LDA run on gallium antimonide finished: Vickers hardness (empirical estimate) = 4.955 GPa, longitudinal speed of sound in a polycrystal = 4.180 km/s, transverse speed of sound in a polycrystal = 2.412 km/s, elastic Debye temperature = 262.0 K; vs measured: Knoop hardness = 450 kgf/mm² (25 g load, orientation-dependent), longitudinal speed of sound = 4.26 km/s (298 K), transverse speed of sound = 2.52 km/s, Debye temperature = 265.5 K (sphalerite, from elastic constants, from elastic moduli, at 0 K)
PBE run on germanium finished: Vickers hardness (empirical estimate) = 6.651 GPa, longitudinal speed of sound in a polycrystal = 4.859 km/s, transverse speed of sound in a polycrystal = 2.959 km/s, elastic Debye temperature = 337.5 K; vs measured: Knoop hardness = 800 kgf/mm², or 7.85 GPa (diamond, 298 K), longitudinal speed of sound = 5.18 km/s (293 K), transverse speed of sound = 3.26 km/s, Debye temperature = 370 K (diamond structure, approximate value)